{"compound": "bare bixbyite-type In2O3(111)", "system": "ligand transfer O* + CCl4 → O-CCl3* + Cl*, which hands Cl to a top In atom (originally bonded to 5 O), in-plane supercell area: 1.78 nm2", "method": "RPBE//r2SCAN+rVV10", "remark": "not checked against measurements; a lower path may exist; the ligand ends on another atom", "activation barrier (from the adsorbed state) [eV]": 0.47, "transition-state energy (relative to the separated reactants) [eV]": 0.75, "reverse barrier [eV]": 2.17, "overall barrier (largest rise from any state to a later one) [eV]": 0.75}
{"compound": "an intermediate of the gas-phase ligand exchange NbBr5 + AlCl3 → NbBr4Cl + AlBrCl2", "system": "singlet, with both the old and the new bonds", "method": "ωB97X-D3(BJ)", "entropy at 298 K and 1 bar relative to the separated reactants [J/(mol K)]": -168.4, "total Hirshfeld charge on the first reactant's atoms [e]": 0.19}
{"compound": "Si(111) terminated with one H per outermost Si atom", "system": "etch step (*Si)3SiH + H2O(g) → (*Si)3Si(OH) + H2(g) (H2O replacing H), in-plane supercell area: 1.15 nm2", "method": "transition-state theory on RPBE//r2SCAN+rVV10", "remark": "r2SCAN+rVV10 missed its lab check on barriers", "log10 of the rate of crossing the barrier in s⁻¹ (from the gas at 1 Torr, per free site, 25 °C)": -26.2, "log10 of the rate of crossing the barrier in s⁻¹ (from the gas at 1 Torr, per free site, 250 °C)": -13.9, "log10 of the rate of crossing the barrier in s⁻¹ (from the gas at 1 Torr, per free site, 600 °C)": -7.1}
{"compound": "gas-phase reaction Co(CF3)(CO)4 → Co(CO)4 + CF3", "method": "ωB97M-V//PBE0-D3(BJ) in PySCF", "bond dissociation enthalpy at 298 K [kJ/mol]": 207.3}
{"compound": "dissociative electron attachment to gas-phase YOBr yielding Br⁻ and YO", "method": "r2SCAN-D4//ωB97X-D3(BJ)", "remark": "not checked against measurements", "thermochemical threshold energy at 0 K [eV]": 0.85}
{"compound": "gaseous SiCl2(NiPr2)", "system": "name: dichloro(diisopropylamido)silicon", "method": "binary-encounter-Bethe (BEB) theory on Hartree-Fock orbitals with an ωB97M-V threshold", "remark": "not checked against measurements", "electron-impact ionization rate coefficient (Maxwellian electrons, kT = 2 eV) [m³/s]": 6.2e-16, "electron-impact ionization rate coefficient (Maxwellian electrons, kT = 3 eV) [m³/s]": 4.6e-15, "electron-impact ionization rate coefficient (Maxwellian electrons, kT = 5 eV) [m³/s]": 3.1e-14, "electron-impact ionization rate coefficient (Maxwellian electrons, kT = 10 eV) [m³/s]": 1.7e-13}
{"compound": "reaction Ir(chd)* + O* → Ir(cyclo[CH2CHCHCHCHCH])* + OH* on Ir(111)", "system": "chd: 1,3-cyclohexadiene", "method": "rev-vdW-DF2", "remark": "this method puts whole depositions too far uphill", "reaction energy (each species adsorbed separately) [eV]": 0.17}
{"compound": "gaseous NbO(NH2)⁻", "system": "quartet, anion of: amidooxoniobium", "method": "PBE0-D3(BJ)//ωB97X-D3(BJ)", "remark": "the doublet is spin-contaminated, so the true gap may differ much; a ground state's spin is unsure", "electronic energy of the doublet relative to the quartet [eV]": 0.17}
{"compound": "gas-phase silylation reaction SiHCl3 + SiH4 → SiH3SiHCl2 + HCl", "method": "ωB97M-V//ωB97X-D3(BJ)", "Eckart tunneling factor at the highest transition state (100 °C)": 1.9, "Eckart tunneling factor at the highest transition state (200 °C)": 1.5, "Eckart tunneling factor at the highest transition state (300 °C)": 1.3, "Eckart tunneling factor at the highest transition state (400 °C)": 1.2}
{"compound": "gaseous IrF3(OH)", "system": "name: trifluoro(hydroxo)iridium", "method": "ωB97M-V//ωB97X-D3(BJ)", "remark": "not checked against measurements", "vertical electron affinity [eV]": 3.56, "adiabatic electron affinity [eV]": 3.92, "anion vertical detachment energy [eV]": 4.29}
{"compound": "densified form of amorphous SiO2", "system": "reaction Si-O + HF → Si-F + H-O of one molecule with one Si-O bond, scissile bond of 1.64 Å chosen to give a low-energy product, attacked Si center 4-fold coordinated by O, departing O 2-fold by Si with a bond angle of 123°", "method": "PBE0-D3(BJ) on r2SCAN+rVV10 geometries", "remark": "not checked against measurements; the glass is a bond-switching model", "energy of the molecule beside the bond before it reacts (relative to the free gas and the empty glass) [eV]": 0.20}
{"compound": "GaP (gallium phosphide)", "system": "Vac_P–Vac_Ga complex, charge -3, spin 1/2, about Cs symmetry, nucleus: P with 4 Ga at 2.36 to 2.37 Å, 6.03 Å from the atom with the most spin, mean of 2 alike", "method": "PBEsol on HSE06 geometries", "remark": "the isotropic part lacks core polarization; in a test radical the isotropic part was over 25% off the all-electron value", "isotropic ³¹P hyperfine coupling a [MHz]": 75.9, "axial ³¹P hyperfine coupling b (A∥ = a + 2b) [MHz]": 4.54}
{"compound": "Cu2O(100) model of the Cu native oxide, with 5.6 bridging OH sites per nm²", "system": "ethanol adsorbed, 1.43 nm² periodic slab model", "method": "transition-state theory on optB88-vdW//r2SCAN+rVV10", "remark": "not checked against measurements", "Arrhenius activation energy of molecular desorption (250 °C) [eV]": 0.66, "log10 of the rate constant of molecular desorption in s⁻¹ (150 °C)": 8.7, "log10 of the rate constant of molecular desorption in s⁻¹ (250 °C)": 10.2, "log10 of the rate constant of molecular desorption in s⁻¹ (350 °C)": 11.2, "log10 of the rate constant of molecular desorption in s⁻¹ (450 °C)": 12.0}
{"compound": "SrTiO3 (perovskite, 8 f.u. cell, 4 Ca in place of Sr)", "system": "one quasi-random cell, (001) film at -3% biaxial strain, space group P42mc", "method": "r2SCAN+rVV10", "remark": "not checked against measurements; for one orientation of the dopants", "effective coordination number of Ca": 8.3, "largest displacement of Ca from its ideal site [Å]": 0.65, "mean bond length of Ti [Å]": 1.896, "shortest bond of Ti [Å]": 1.803, "effective coordination number of Ti": 5.1, "largest displacement of Ti from its ideal site [Å]": 0.28}
{"compound": "NiSi2", "space_group": "Fm-3m", "system": "vanadium (V, which isn't a vacancy) on Ni's site", "method": "RPBE", "remark": "not checked against measurements", "isotropic principal value of the elastic dipole (positive if it expands the crystal) [eV]": 3.2}
{"compound": "intermetallic LaRhSn", "space_group": "P-62m, hexagonal", "system": "at the r2SCAN equilibrium geometry", "method": "DFT-PBEsol", "mean Fermi velocity [×10⁵ m/s]": 3.03}
{"compound": "HfO2 on SiO2/Si(001)", "system": "added P atom (bonded to 1 O at 1.66 Å and 2 Si at 2.27 to 2.29 Å; 0.5 Å into the Si from the Si/SiO2 interface at the channel's upper face) at a Si dangling bond (backed by two Si and one O) with P in place of the Si (charge 0; 0.5 Å into the Si from the Si/SiO2 interface at the channel's upper face) in a stack", "method": "PBEsol ΔSCF on HSE06 geometries", "remark": "atoms' shifts narrowly missed their lab check; one small model of the interface", "core-level P 2p3/2 binding energy (from the valence band maximum of Si, calibrated to one measured line) [eV]": 129.88}
{"compound": "pristine amorphous InGaZnO4", "system": "reaction HfCl3* → HfCl2* + Cl* (further dissociation; following HfCl4 → HfCl3* + Cl*; the grafted Hf is bonded to three O of the surface), computational cell spanning 1.16 nm^2", "method": "r2SCAN+rVV10", "remark": "one patch of a glass that a learned potential made; other bonds change too", "Cl-Ga distance at the transition state (a bond that the reaction forms) [Å]": 2.62, "Hf-Cl distance at the transition state (a bond that the reaction breaks) [Å]": 3.31}
{"compound": "gaseous Se(NCO)2", "system": "name: bis(isocyanato)selenium", "method": "ωB97M-V//ωB97X-D3(BJ)", "Se 4p share of the extra electron's orbital in the relaxed anion [%]": 79, "N 2p share of the extra electron's orbital in the relaxed anion [%]": 9, "O 2p share of the extra electron's orbital in the relaxed anion [%]": 7, "C 2p share of the extra electron's orbital in the relaxed anion [%]": 4, "root-mean-square radius of the extra electron's orbital in the relaxed anion [Å]": 1.9}
{"compound": "polar orthorhombic (Pca21) HfO2 with Al on 6.25% of the cation sites and compensating vacancies on 1.56% of the O sites", "system": "(111) film at -2% biaxial strain, one quasi-random Hf30Al2O63 cell, uniform polarization reversal with the polar and spacer layers swapping roles", "method": "DFT-r2SCAN", "remark": "not checked against measurements; the polar phase is strongly distorted; the saddle didn't fully converge", "switching barrier [meV per formula unit]": 22.6}
{"compound": "the reaction MoO2(NH3)* → MoO(NH3)* + O* on Mo/N-terminated β-Mo2N(001)", "method": "RPBE//rev-vdW-DF2", "activation barrier from the adsorbed reactant [eV]": 1.45}
{"compound": "the reaction RuO2* → RuO* + O* on Ru(0001) precovered with 3.9 CO per nm²", "system": "1.02 nm² cell", "method": "r2SCAN+rVV10//rev-vdW-DF2", "remark": "the same calculation in rev-vdW-DF2 missed its lab check on clean surfaces' barriers; any barrier to entering the layer is left out", "energy of the transition state relative to the gas-phase reactant [eV]": -4.70}
{"compound": "gas-phase reaction RuO4 + Si(NH2)(OSiH3)3 → RuO3(OSi(OSiH3)3)(NH2)", "system": "second reactant: a molecular model of an amino group on oxide; surface modeled: silicon oxynitride", "method": "transition-state theory with Eckart tunneling on PW6B95-D3(BJ)//ωB97X-D3(BJ) (ωB97X-V for some structures)", "remark": "not checked against measurements; one step's saddle wasn't found in DFT", "log10 of the rate constant in cm³ molecule⁻¹ s⁻¹ (100 °C, high-pressure limit)": -26.6, "log10 of the rate constant in cm³ molecule⁻¹ s⁻¹ (200 °C, high-pressure limit)": -24.4, "log10 of the rate constant in cm³ molecule⁻¹ s⁻¹ (300 °C, high-pressure limit)": -23.0, "log10 of the rate constant in cm³ molecule⁻¹ s⁻¹ (400 °C, high-pressure limit)": -21.9}
{"compound": "freestanding (011)-oriented nonpolar Pbcn Hf0.5Zr0.5O2 thin film with a thickness of 7 cation layers", "system": "orientation given in the axes of a 4.9 × 5.7 × 5.2 Å cell, Hf planes alternating with Zr planes, both faces clean", "method": "one-shot HSE06 on r2SCAN+rVV10 orbitals and geometries", "remark": "this method missed its lab check; the k-mesh can miss a band edge", "ionisation energy (from the bulk band edge, face with the higher vacuum level) [eV]": 8.69, "ionisation energy (from the bulk band edge, face with the lower vacuum level) [eV]": 8.45}
{"compound": "chlorine at the coincidence-lattice interface of rhodium (111) with the nitrogen-terminated (0001) face of WC-type TaN", "system": "solute coverage 1 atom per 1.00 nm², 16:13 coincidence cell, 13.9° rotation, TaN strained 1.5% and 1.5%", "method": "DFT-r2SCAN", "remark": "not checked against measurements; an idealized interface, with no sites tried inside the TaN", "segregation energy from a substitutional site in bulk Rh (negative if bound) (most stable site) [eV]": -1.62}
{"compound": "CsCl-type LuPd", "space_group": "Pm-3m, cubic", "method": "r2SCAN + Boltzmann transport", "remark": "this method missed its lab check", "electron mean free path at 295 K, as ρλ over the phonon-limited resistivity [nm]": 10.8, "current-weighted electron mean free path at 295 K [nm]": 11.1}
{"compound": "gas-phase ion-pair formation e⁻ + Ir(C5Me5)(CO) → Ir(CO)⁻ + C5Me5⁺ + e⁻", "method": "r2SCAN-D4//ωB97X-D3(BJ)", "remark": "not checked against measurements; a ground state's spin is unsure", "thermochemical threshold energy at 0 K [eV]": 8.65}
{"compound": "anatase-structured TiO2", "system": "(112) epitaxial film at a biaxial misfit strain of +0.5%, C2/c phase", "method": "DFT-PBEsol", "remark": "not checked against measurements", "lowest zone-center optical phonon (24-atom cell, no LO-TO splitting) [cm-1]": 70, "highest zone-center optical phonon (24-atom cell, no LO-TO splitting) [cm-1]": 803}
{"compound": "surface-bound SiH3SiH on silicon-terminated CoSi2(111)", "method": "rev-vdW-DF2", "shortest bond from adsorbate Si to surface Co [Å]": 2.30, "shortest bond from adsorbate Si to surface Si [Å]": 2.37, "longest Si-H bond length within the adsorbate [Å]": 1.50, "Si-Si bond length within the adsorbate [Å]": 2.35}
{"compound": "a Si dangling bond (backed by three N) with P in place of the Si near the interface of Si3N4 on the polar faces of GaN", "system": "1.0 Å into the amorphous Si3N4 from interface 2, the N face, (000-1), of GaN against Si3N4", "method": "TASK", "remark": "one site in one model; a metastable level in HSE06; the same calculation in HSE06 missed its lab check", "transition level above valence band of GaN (+1/0) [eV]": 1.06}
{"compound": "β-SiC", "system": "Nb_Si, charge state +1", "method": "DFT-r2SCAN", "displacement of Nb from the lattice site [Å]": 0.01}
{"compound": "pristine (100) surface of TiN", "system": "reaction [C4H9S]* + ZrCl4 → Cl* + [C4H9S]ZrCl3* at a full inhibitor layer of butanethiol (bound by BuSH → C4H9S* + ½ H2; 5.6 per nm²), less one molecule per cell,, 1.78 nm² periodic slab model", "method": "r2SCAN+rVV10", "remark": "not checked against measurements; other bonds change too; the reference layer relaxed to a lower form", "reaction energy (from the separated reactants to the separated products) [eV]": 0.83}